Computed values

NbV3O10 (space group Pm, no. 6) | LDA (remark: doubtful: it includes the strain energy of another functional's geometry) | excess enthalpy over a mechanical mixture of P21/m V2O5 and P21/m Nb2O5 16.17 meV atom⁻¹